wurtzite AlN [P63mc], vanadium (V, which isn't a vacancy) on Al's site, in its lowest form at each charge
functional: DD-r2SCAN
remark: not checked against measurements
donor level (+1/0) above E_v: 2.59 eV
∂(ε(+1/0) − E_VBM)/∂P: 14 meV/GPa
pressure coefficient of the depth of the (+1/0) charge transition level below the conduction band edge: 30 meV/GPa

α-Al2O3 [R-3c], complex of carbon on the aluminum site and the oxygen vacancy (CAl–VO), net spin 0 μB at charge +3 and 1 μB at charge +2, in a metastable form at charge +2
functional: HSE06
remark: it has rearranged away from the named sites; one charge is never the lowest (negative U); an unsure charge correction
triple donor level (+3/+2) above E_v: 4.04 eV
triple donor level (+3/+2) below E_c: 4.07 eV

cubic BAs [F-43m], Mn on B's site, net spin 4 μB at charge 0 and 5 μB at charge -1
functional: HISS
remark: this method missed its lab check
acceptor level (0/−1) above E_v: 0.51 eV
acceptor level (0/−1) below E_c: 1.63 eV

Al8SbAs7 [F-43m], H on Sb's site, an ordered alloy
functional: DD-RSH-CAM
transition level (+2/0) above E_v: 0.67 eV
transition level (+2/0) below E_c: 1.11 eV

ordered Hf0.5Zr0.5O2 [Pc], complex of scandium on the hafnium site and tungsten on the hafnium site (ScHf–WHf), an ordered alloy, in its lowest form at each charge
functional: r2SCAN
remark: not checked against measurements
acceptor level (0/−1) above E_v: 2.96 eV
∂(ε(0/-1) − E_VBM)/∂P: 13 meV/GPa
pressure coefficient of the depth of the (0/-1) charge transition level below the conduction band edge: 0 meV/GPa

α-GaN, complex of lithium on the gallium site and magnesium on the gallium site (LiGa–MgGa), net spin 1 μB at charge -2 and 0 μB at charge -3
functional: DD-r2SCAN
remark: the pair isn't bound at some charges
triple acceptor level (−2/−3) above E_v: 2.27 eV
triple acceptor level (−2/−3) below E_c: 1.43 eV

zinc-blende ZnS [F-43m], Y on Zn's site
functional: r2SCAN with HSE06 band edges + a hydrogenic model with r2SCAN's band mass
remark: the host's gap may be too narrow; this method missed its lab check
donor level (+1/0) above E_v: 3.34 eV
donor level (+1/0) below E_c: 0.04 eV

monoclinic As2Se3, rhodium on the arsenic site (RhAs), on the 4e site with 3 Se neighbours at a mean 2.42 Å
functional: DD-RSH-CAM
remark: less sure for a partly filled d or f shell; a charge may not be stable
transition level (+2/0) above E_v: 0.15 eV
transition level (+2/0) below E_c: 2.00 eV
transition level (−1/−4) above E_v: 2.05 eV
transition level (−1/−4) below E_c: 0.11 eV

monoclinic InGaZnO4 [P2/m], complex of silicon on the gallium site and the indium vacancy (SiGa–VIn), with its cations ordered, on the In site with 6 O neighbours at a mean 2.19 Å, net spin 2 μB at charge +2 and 1 μB at charge +1
functional: DD-r2SCAN
remark: the same atoms are lower as another defect
double donor level (+2/+1) above E_v: 1.20 eV
double donor level (+2/+1) below E_c: 2.89 eV

4H-SiC, complex of a carbon-on-silicon antisite defect and fluorine on the carbon site (CSi–FC), on the hexagonal site of Si and the quasi-cubic site of C, net spin 1 μB at charge 0 and 0 μB at charge -1
functional: DD-r2SCAN
acceptor level (0/−1) above E_v: 3.13 eV
acceptor level (0/−1) below E_c: 0.38 eV

argutite (GeO2), nitrogen on the oxygen site (NO), net spin 1 μB at charge +4 and 0 μB at charge +3, in a metastable form at charge +3
functional: HISS
remark: it has rearranged away from the named sites; the same atoms are lower as another defect; one charge is never the lowest (negative U); this method missed its lab check
transition level (+4/+3) above E_v: 1.27 eV
transition level (+4/+3) below E_c: 3.77 eV

A-type La2O3, titanium on the lanthanum site (TiLa), net spin 0 μB at charge +1 and 1 μB at charge 0
functional: r2SCAN
remark: this method missed its lab check
donor level (+1/0) above E_v: 3.61 eV
donor level (+1/0) below E_c: 0.61 eV

α-quartz SiO2, complex of aluminum on the silicon site and tin on the silicon site (AlSi–SnSi), net spin 1 μB at charge 0 and 0 μB at charge -1
functional: r2SCAN
remark: the pair isn't bound at some charges; this method missed its lab check
acceptor level (0/−1) above E_v: 0.91 eV
acceptor level (0/−1) below E_c: 5.70 eV

cubic ZnTe, silicon on the tellurium site (SiTe)
functional: DD-RSH-CAM
remark: spin-orbit coupling matters here, and is left out
donor level (+1/0) above E_v: 0.22 eV
donor level (+1/0) below E_c: 2.58 eV

orthorhombic Sb2Se3, phosphorus at an interstitial site (P(i))
functional: r2SCAN+rVV10 with HSE06 band edges
remark: a lower state may be missing
transition level (+3/−1) above E_v: 0.71 eV
transition level (+3/−1) below E_c: 0.70 eV

Sn atom inserted into amorphous TiO2, mean over cells' lowest sites
functional: PBEsol on r2SCAN geometries
remark: not checked against measurements; a learned potential made the glass; a charge between them is left out, as it didn't stay on the guest
transition level (+4/+2) above E_v: 1.93 eV

bixbyite Y2O3, zirconium on the yttrium site (ZrY), on the Y site with 6 O neighbours at a mean 2.28 Å, net spin 1 μB at charge 0 and 0 μB at charge -1, in a metastable form at charge -1
functional: HSE06
remark: the host itself traps this carrier about as well
acceptor level (0/−1) above E_v: 5.42 eV
acceptor level (0/−1) below E_c: 0.24 eV

luzonite-type Ga0.75Al0.25As, silver on the gallium site (AgGa), an ordered alloy
functional: DD-RSH-CAM
remark: a charge may not be stable; less sure for a partly filled d or f shell
donor level (+1/0) above E_v: 0.00 eV
donor level (+1/0) below E_c: 1.89 eV
acceptor level (0/−1) above E_v: 0.43 eV
acceptor level (0/−1) below E_c: 1.46 eV
double acceptor level (−1/−2) above E_v: 0.80 eV
double acceptor level (−1/−2) below E_c: 1.10 eV

monoclinic ZrO2 [P21/c], complex of calcium on the zirconium site and the oxygen vacancy (CaZr–VO), in its lowest form at each charge
functional: HSE06
remark: not checked against measurements
double acceptor level (−1/−2) above E_v: 4.88 eV
∂(ε(-1/-2) − E_VBM)/∂P: 6 meV/GPa
pressure coefficient of the depth of the (-1/-2) charge transition level below the conduction band edge: -10 meV/GPa

out-of-plane pair of neighboring Cl_S substitutions in unsupported monolayer 2H-WS2
functional: dielectric-dependent range-separated hybrid r2SCAN
remark: such values missed their lab check
double donor level (+2/+1) above E_v: 0.72 eV
double donor level (+2/+1) below E_c: 2.21 eV
vacuum-aligned ε(+2/+1): -5.71 eV
donor level (+1/0) above E_v: 1.53 eV
donor level (+1/0) below E_c: 1.40 eV
vacuum-aligned ε(+1/0): -4.90 eV

cubic ordered AlSb0.75As0.25 [P-43m], chromium at an interstitial site (Cr(i)), an ordered alloy
functional: DD-RSH-CAM
remark: a lower state may be missing; spin-orbit coupling matters here, and is left out; less sure for a partly filled d or f shell; a charge may not be stable; this method missed its lab check
double donor level (+2/+1) above E_v: 0.16 eV
double donor level (+2/+1) below E_c: 1.31 eV

α-TeO2 [P41212], palladium on the tellurium site (PdTe)
functional: r2SCAN with HSE06 band edges
remark: less sure for a partly filled d or f shell; the host's gap may be too narrow
triple acceptor level (−2/−3) above E_v: 3.20 eV
triple acceptor level (−2/−3) below E_c: 0.96 eV

cubic ordered Ga0.75Al0.25P [P-43m], ruthenium at an interstitial site (Ru(i)), an ordered alloy
functional: G0W0 from r2SCAN + r2SCAN relaxation energies
remark: a lower state may be missing; less sure for a partly filled d or f shell; not converged with the cell's size; not checked against measurements
double donor level (+2/+1) above E_v: 0.75 eV

β-Ga2O3, complex of hafnium on the gallium site and the gallium vacancy (HfGa–VGa), on the Ga site with 4 O neighbours at a mean 1.84 Å and the Ga site with 4 O neighbours at a mean 1.84 Å, net spin 1 μB at charge -1 and 0 μB at charge -2, in a metastable form at charge -1
functional: HSE06
remark: it has rearranged away from the named sites; one charge is never the lowest (negative U)
double acceptor level (−1/−2) above E_v: 1.49 eV
double acceptor level (−1/−2) below E_c: 2.72 eV

rhombohedral LaAlO3 [R-3c], Zr on La's site
functional: G0W0 from r2SCAN + r2SCAN relaxation energies
remark: less sure for a partly filled d or f shell; r2SCAN misplaces the host's 4f levels; the host's gap may be too narrow; not converged with the cell's size; not checked against measurements
donor level (+1/0) above E_v: 4.75 eV

zinc-blende AlAs, complex of silicon on the aluminum site and silicon on the aluminum site (SiAl–SiAl), in its lowest form at each charge
functional: r2SCAN
remark: the pair may not be bound; not checked against measurements
transition level (+2/0) above E_v: 1.47 eV
∂(ε(+2/0) − E_VBM)/∂P: 6 meV/GPa
pressure coefficient of the depth of the (+2/0) charge transition level below the conduction band edge: -25 meV/GPa

fluorite CaF2, bromine on the fluorine site (BrF)
functional: DD-RSH-CAM
remark: the host's gap may be too wide
transition level (+2/0) above E_v: 4.83 eV
transition level (+2/0) below E_c: 8.51 eV
acceptor level (0/−1) above E_v: 12.44 eV
acceptor level (0/−1) below E_c: 0.91 eV
double acceptor level (−1/−2) above E_v: 12.87 eV
double acceptor level (−1/−2) below E_c: 0.48 eV

diamond cubic Si, complex of substitutional nitrogen and nickel at an interstitial site (N(Si)–Ni(i)), net spin 0 μB at charge +1 and 1 μB at charge 0, in a metastable form at charge 0
functional: DD-r2SCAN
donor level (+1/0) above E_v: 0.37 eV
donor level (+1/0) below E_c: 0.78 eV

cubic GaAs, complex of magnesium on the gallium site and oxygen on the arsenic site (MgGa–OAs), in its lowest form at each charge
functional: r2SCAN
acceptor level (0/−1) above E_v: 0.93 eV
∂(ε(0/-1) − E_VBM)/∂P: -13 meV/GPa
pressure coefficient of the depth of the (0/-1) charge transition level below the conduction band edge: 124 meV/GPa

cubic ordered Mg0.25Zn0.75Se [P-43m], potassium on the magnesium site (KMg), an ordered alloy
functional: r2SCAN with HSE06 band edges + a polaron self-interaction correction
remark: the host's gap may be too narrow; this method missed its lab check
acceptor level (0/−1) above E_v: 0.92 eV
acceptor level (0/−1) below E_c: 1.72 eV

Pb2ZrTiO6 [R3m], interstitial Pt
functional: DD-RSH-CAM + a hydrogenic model with r2SCAN's band mass
remark: a lower state may be missing; spin-orbit coupling matters here, and is left out; less sure for a partly filled d or f shell; this method missed its lab check
donor level (+1/0) above E_v: 4.42 eV
donor level (+1/0) below E_c: 0.00 eV

monoclinic HfO2 [P21/c], C on O's site next to Sr on Hf's site, in its lowest form at each charge
functional: r2SCAN
remark: the pair may not be bound; its two charges lie on unlike sites or axes; not checked against measurements
triple acceptor level (−2/−3) above E_v: 3.08 eV
∂(ε(-2/-3) − E_VBM)/∂P: 31 meV/GPa
pressure coefficient of the depth of the (-2/-3) charge transition level below the conduction band edge: -26 meV/GPa